DFT results

Pb1 Sn2 Ta9 (C2/m) by DFT (r2SCAN) (remark: without LO-TO splitting) -> highest zone-center phonon 211 cm⁻¹
Ge1 Si2 (Imma) by DFT (r2SCAN) (remark: without LO-TO splitting) -> highest zone-center phonon 504 cm⁻¹